DFT results

* Pb3Hf2S7 (I4/mmm): GGA-PBEsol cell volume per atom 24 A^3/atom